Calculations on a 5-layer stack of WSe2 in AbA BcB CbC BcB CaC stacking (registry given bottom first, anions in caps) with rev-vdW-DF2 (remark: not checked against measurements) yield a spacing between the facing atomic planes of layers 1 and 2 (from the bottom) of 3.185 Å, a spacing between the facing atomic planes of layers 2 and 3 (from the bottom) of 3.178 Å, a spacing between the facing atomic planes of layers 3 and 4 (from the bottom) of 3.179 Å and a spacing between the facing atomic planes of layers 4 and 5 (from the bottom) of 3.187 Å.
Calculations on AbA/BaB/AcA/CbC/BcB-stacked 5-layer MoS2 (registry given bottom first, anions in caps) with DFT-LDA (remark: not checked against measurements) yield a spacing between the facing atomic planes of layers 1 and 2 (from the bottom) of 2.927 Å, a spacing between the facing atomic planes of layers 2 and 3 (from the bottom) of 2.896 Å, a spacing between the facing atomic planes of layers 3 and 4 (from the bottom) of 2.895 Å and a spacing between the facing atomic planes of layers 4 and 5 (from the bottom) of 2.925 Å.
With rev-vdW-DF2, we obtain for a 5-layer stack of WS2 in AbA BcB CaC AcA CaC stacking (registry given bottom first, anions in caps) (remark: not checked against measurements) a spacing between the facing atomic planes of layers 1 and 2 (from the bottom) of 3.051 Å, a spacing between the facing atomic planes of layers 2 and 3 (from the bottom) of 3.050 Å, a spacing between the facing atomic planes of layers 3 and 4 (from the bottom) of 3.055 Å and a spacing between the facing atomic planes of layers 4 and 5 (from the bottom) of 3.056 Å.
Calculations on a 3-layer stack of BN in Ab Bc Ab stacking (registry given bottom first, anions in caps) with optB86b-vdW (remark: not checked against measurements) yield a spacing between the facing atomic planes of layers 1 and 2 (from the bottom) of 3.259 Å and a spacing between the facing atomic planes of layers 2 and 3 (from the bottom) of 3.259 Å.
With optB86b-vdW, we obtain for a 4-layer stack of H-MoTe2 in AbA BaB AcA CaC stacking (registry given bottom first, anions in caps) (remark: not checked against measurements) a spacing between the facing atomic planes of layers 1 and 2 (from the bottom) of 3.408 Å, a spacing between the facing atomic planes of layers 2 and 3 (from the bottom) of 3.453 Å and a spacing between the facing atomic planes of layers 3 and 4 (from the bottom) of 3.405 Å.
With DFT-LDA, we obtain for AbA-BcB-CaC-AbA-BcB-CaC stacked 6-layer MoSe2 (registry given bottom first, anions in caps) (remark: not checked against measurements) a spacing between the facing atomic planes of layers 1 and 2 (from the bottom) of 3.036 Å, a spacing between the facing atomic planes of layers 2 and 3 (from the bottom) of 3.045 Å, a spacing between the facing atomic planes of layers 3 and 4 (from the bottom) of 3.047 Å, a spacing between the facing atomic planes of layers 4 and 5 (from the bottom) of 3.045 Å and a spacing between the facing atomic planes of layers 5 and 6 (from the bottom) of 3.036 Å.
With optB86b-vdW, we obtain for the MoS2/MoS2/WS2 trilayer (bottom to top) with AbA BaB AbA stacking (site letters run upward, cations lowercase and anions uppercase, layers constrained to equal in-plane lattice constants) (remark: not checked against measurements) a spacing between the facing atomic planes of layers 1 and 2 (from the bottom) of 3.057 Å and a spacing between the facing atomic planes of layers 2 and 3 (from the bottom) of 3.062 Å.
With DFT-LDA, we obtain for a stack of MoSe2, WSe2 and WSe2 (bottom to top) in AbA BcB CbC stacking (site letters run upward, cations lowercase and anions uppercase, layers constrained to equal in-plane lattice constants) (remark: not checked against measurements) a spacing between the facing atomic planes of layers 1 and 2 (from the bottom) of 3.066 Å and a spacing between the facing atomic planes of layers 2 and 3 (from the bottom) of 3.066 Å.